Formula; Symmetry; Case; Theory; Remark; Result
Au6In5Bi; R32; -; HSEsol; doubtful; energy of mixing ΔE_mix (reference states: AuBi and AuIn, both in space group P63/mmc) -4.426 meV per atom
Pt2GaSi; P2_1/m; (001) facet, film 12.5 angstroms in thickness; GGA-PBEsol; -; WF 4.1 eV
CaAuP; P6_3/mmc; (11-20) facet, film 6.3 angstroms in thickness; HSE06 hybrid DFT; -; ionisation energy 4.6 eV
Sr2MgIn2; P4/mbm; (100) surface, 15.8 Å film; vdW-DF2; -; WF 3.0 eV
AuCu2GaTe4; I-42m; Si substituting for Ga, 1 in 4; MACE-MPA-0 (machine-learned potential); -; ΔE_sub 0.6 eV
IrCo4Ni3; P3m1; (11-20) facet, film 5.1 angstroms in thickness; HSE12s; doubtful: it includes the strain energy of another functional's geometry; surface energy γ 1.7 J/m2
PtNi4Cu4; I4/mmm; -; MACE-MPA-0 (machine-learned potential); -; heat of formation 0.0 eV/atom
Sr2CuF8; C2/m; -; r2SCAN0; -; magnetic moment 0.1 μB/atom